DFT results

CoRhSi [Pnma, No. 62] / DFT-r2SCAN / ΔE$_{f}$ -0.6 eV atom⁻¹
BaF$_{7}$V [Pa-3, No. 205] / DFT-r2SCAN / ΔE$_{f}$ -3.4 eV atom⁻¹
CaNdAlTiO6 [Pc] / DFT-r2SCAN / ΔE$_{f}$ -3.5 eV atom⁻¹
SrZnAsF [P4/nmm] / DFT-r2SCAN / ΔE$_{f}$ -2.1 eV atom⁻¹
PtAl7F24 [P-1] / r²SCAN0 / ΔE$_{f}$ -3.6 eV atom⁻¹
Ga$_{3}$Hf$_{5}$Mn [P6$_{3}$/mcm, No. 193] / DFT-r2SCAN / ΔE$_{f}$ -0.3 eV atom⁻¹
Na7HgIn9Se18 [P312] / r²SCAN+rVV10 / ΔE$_{f}$ -0.9 eV atom⁻¹
Ca$_{15}$Ge$_{9}$O$_{32}$ [P1, No. 1] / DFT-r2SCAN / ΔE$_{f}$ -2.7 eV atom⁻¹
GaIn$_{5}$KPt$_{3}$ [P-3m1, No. 164] / r²SCAN+rVV10 / ΔE$_{f}$ -0.5 eV atom⁻¹
CaRh$_{2}$Sn [Fm-3m, No. 225] / DFT-r2SCAN / ΔE$_{f}$ -0.6 eV atom⁻¹
BiSnW$_{8}$ [P4/mmm, No. 123] / r²SCAN+rVV10 / ΔE$_{f}$ 0.1 eV atom⁻¹
O$_{4}$TaV [P2$_{1}$2$_{1}$2, No. 18] / r²SCAN+rVV10 / ΔE$_{f}$ -3.0 eV atom⁻¹